With rev-vdW-DF2, we obtain for the surface reaction NH3* → NH2* + H* over Ru(0001) in the presence of 2.5 adsorbed acac groups per nm² (1.59 nm² cell, acac: acetylacetonate) (remark: this method missed its lab check on clean surfaces' barriers; the barrier may be too high, as the path starts above the reactants' lowest state; the clean surface's cell may differ in width) an energy of the transition state less that on the clean surface, both relative to the gas of 0.30 eV.

Calculations on BH3* dissociation to BH2* + H* on F/Mo(110) with 10.7 F atoms/nm² (1.12 nm² of surface per periodic cell) with rev-vdW-DF2 (remark: this method missed its lab check on clean surfaces' barriers; the layer has a lower arrangement that the search missed; the layer rearranges into a higher form than its reference, and a lower one may exist) yield an energy of the transition state less that on the clean surface, both relative to the gas of 0.19 eV.